Simulation summary

Task: estimate the PBE+D3 result for ordered Mg0.25Cd0.25Zn0.5O (Imm2) (remark: doubtful: the cells may differ in a second way, such as a distortion that only some of them made, so their differences needn't come from the stated change).
Answer: volume 11 A^3/atom